Ru(0001)-(2×2) with 0.25 ML of O in hcp sites, surface O atom (bonded to 3 Ru, and to Zr of the adsorbate; 0.1 Å above the adsorbate-free surface's top heavy atom) beside intact adsorbed ZrCp(NMe2)3, surface concentration Γ = 0.99 nm⁻² | r2SCAN+rVV10 | shortest bond length O-Ru 2.03 Å | longest bond length O-Ru 2.11 Å | bond length O-Zr (to the adsorbate) 2.20 Å